At the r2SCAN+rVV10 level, Au(110) (Fm-3m) deposited on GdScO3(001) (Pnma) (remark: this method failed a lab check: work of separation) shows a work of separation of 1.21 J/m².

At the r2SCAN+rVV10 level, MgSe(100) (Fm-3m) deposited on TiO2(112) (I41/amd) shows a work of separation of 1.16 J/m², a shortest distance across of 1.99 Å and an interface dipole of -0.820 eV.